Simulation summary

With r2SCAN+rVV10, we obtain for the PtTeSe/WTe2 vdW heterojunction a binding energy of 16.8 meV/Å², a spacing of 3.63 Å and an interface dipole of 0.329 eV. Calculations on Ag (111) grown on CaGa4O7 (110) with r2SCAN+rVV10 (remark: this method failed a lab check: work of separation) yield a work of separation of 1.14 J/m². Calculations on Ta (110) grown on Ir2Si (001) with r2SCAN+rVV10 yield a work of separation of 5.41 J/m², a shortest distance across of 2.51 Å and a contact potential of -0.192 eV. With r2SCAN+rVV10, we obtain for Pt (110) grown on GaAs (110) a shortest distance across of 2.36 Å and an interface dipole of 0.669 eV. Calculations on MgCl2 (0001) on a HfS2 (0001) substrate with r2SCAN+rVV10 with HSE06 band edges yield a valence offset (film less substrate) of -2.16 eV and a conduction offset (film less substrate) of 3.00 eV. Calculations on the hexagonal C (0001)/tetragonal GeO2 (100) interface with r2SCAN+rVV10 with HSE06 band edges (remark: this method failed a lab check: a barrier's change between two metals on one substrate) yield an electron barrier of -0.00130 eV and a hole barrier of 3.75 eV. With r2SCAN+rVV10, we obtain for hexagonal MoS2 (0001) grown on GeSb2Te4 (0001) a work of separation of 0.277 J/m², a shortest distance across of 3.53 Å and an interface dipole of 0.148 eV. With r2SCAN+rVV10 with HSE06 band edges, we obtain for BaO (100) on a ThOS (001) substrate a valence offset (film less substrate) of 1.23 eV and a conduction offset (film less substrate) of 2.61 eV.